CNb2Sn MAX phase (P63/mmc, No. 194) | PBEsol with spin–orbit coupling | intrinsic resistivity at 300 K: 15.0 μΩ-cm; vs experimental value: resistivity 57.7 μΩ cm (211 MAX phase, 300 K)
BCoFe (Fmmm, No. 69) | PBEsol | intrinsic resistivity at 300 K: 16.0 μΩ-cm
HgLaPd (P-62m, No. 189) | PBEsol with spin–orbit coupling | intrinsic resistivity at 300 K: 51.0 μΩ-cm
SmZn5 (P6/mmm, No. 191) | r2SCAN | intrinsic resistivity at 300 K: 23.0 μΩ-cm
AlHfPt (P-62m, No. 189) | PBEsol with spin–orbit coupling | intrinsic resistivity at 300 K: 98.0 μΩ-cm
Mg6SrZn6 (Immm, No. 71) | r2SCAN | intrinsic resistivity at 300 K: 13.0 μΩ-cm
Nb5Si3 (I4/mcm, No. 140) | r2SCAN | intrinsic resistivity at 300 K: 25.0 μΩ-cm; vs experimental value: resistivity 40 μΩ cm
NaCl-type CHf | PBEsol with spin–orbit coupling | intrinsic resistivity at 300 K: 15.0 μΩ-cm; vs experimental value: resistivity 37 μΩ cm (cubic (A1))
In7Pt3 (Im-3m, No. 229) | r2SCAN | intrinsic resistivity at 300 K: 14.0 μΩ-cm
IrB (Cmcm) | PBEsol with spin–orbit coupling | intrinsic resistivity at 300 K: 13.0 μΩ-cm
MoPd4 (I4/m) | r2SCAN | intrinsic resistivity at 300 K: 25.0 μΩ-cm
Mn7Pd9 (I4/mmm, No. 139) | PBEsol | intrinsic resistivity at 300 K: 13.0 μΩ-cm
TiW (Amm2) | PBEsol with spin–orbit coupling | intrinsic resistivity at 300 K: 36.0 μΩ-cm
MgPPd5 (P4/mmm, No. 123) | r2SCAN | intrinsic resistivity at 300 K: 11.0 μΩ-cm
B1 CdTe | PBEsol with spin–orbit coupling | intrinsic resistivity at 300 K: 95.0 μΩ-cm
Mn2RuSn (I-4m2) | PBEsol | intrinsic resistivity at 300 K: 39.0 μΩ-cm